Formula, Space group, System, Functional, Result
TiO2(B), C2/m, -1.2% (010) biaxial strain, PBEsol, "energy relative to the unstrained cell 3.938 meV/atom; mean in-plane stress, positive in tension -4.211 GPa"
HfTa2NbO8, Imm2, "-3% [010] uniaxial strain, lateral dimensions fixed", MACE-MPA-0 (machine-learned potential), "energy relative to the unstrained cell 15.24 meV/atom; uniaxial stress, positive in tension -13.62 GPa"
Na3Sb, Pmm2, "+2.4% [010] uniaxial strain, lateral dimensions fixed", SevenNet-l3i5 (machine-learned potential), "energy relative to the unstrained cell 1.986 meV/atom; uniaxial stress, positive in tension 0.912 GPa"
In6Se5S, -, "sheet, biaxial in-plane strain ε = +1%", PBE, "energy relative to the unstrained cell 1.346 meV/atom; mean in-plane stress, positive in tension 0.617 N/m; hole mass (harmonic mean over directions) 3.426 m_e"
ordered Cd0.8Hg0.2Se, I-4m2, "+3% biaxial strain in (100), no Poisson relaxation", Stillinger-Weber (force field), "energy relative to the unstrained cell 18.86 meV/atom; mean in-plane stress, positive in tension 3.444 GPa"
antiperovskite MgCNi3, -, "+1.6% [001] uniaxial strain, lateral dimensions fixed", MACE-MPA-0 (machine-learned potential), "energy relative to the unstrained cell 2.589 meV/atom; uniaxial stress, positive in tension 4.546 GPa"
GeSi2, C2/m, +1.2% uniaxial strain along [100], MACE-MPA-0 (machine-learned potential), "energy relative to the unstrained cell 1.274 meV/atom; uniaxial stress, positive in tension 1.588 GPa"
cubic GaN, -, +1% [111] uniaxial strain, Stillinger-Weber (force field), "energy relative to the unstrained cell 1.105 meV/atom; uniaxial stress, positive in tension 3.152 GPa"